According to r2SCAN+U, Mg5Ti13O30 (Cm) has a C44 of 87.5 GPa, a C55 of 63.5 GPa, a C66 of 82.5 GPa, a C15 of -8.1 GPa, a C25 of 6.7 GPa and a C35 of 17.1 GPa.

At the r2SCAN level, Gd1 Mg1 Na1 O6 W1 (P2_1) shows a C44 of 80.2 GPa, a C55 of 79.0 GPa, a C66 of 78.8 GPa, a C15 of 4.1 GPa, a C25 of -1.2 GPa and a C35 of 6.5 GPa.

At the r2SCAN level, Cu1 Pd1 Rb1 Se5 (P2_1/m) shows a C11 of 47.5 GPa, a C12 of 21.6 GPa, a C13 of 17.5 GPa, a C22 of 76.0 GPa, a C23 of 9.1 GPa and a C33 of 32.0 GPa.

At the r2SCAN level, Ca(IO3)2·H2O (P2_1/c) shows a C44 of 22.2 GPa, a C55 of 17.6 GPa, a C66 of 22.1 GPa, a C15 of 4.8 GPa, a C25 of 2.6 GPa and a C35 of -0.2 GPa.